{"compound": "gaseous OsH3⁻", "system": "triplet, anion of: osmium trihydride", "method": "ωB97X-D3(BJ)", "remark": "a ground state's spin is unsure", "minimum Os–H distance between central atom and ligand [angstrom]": 1.635, "longest Os–H distance from the central atom to a ligand [angstrom]": 1.793, "smallest H–Os–H bond angle [°]": 72, "largest H–Os–H bond angle [°]": 146}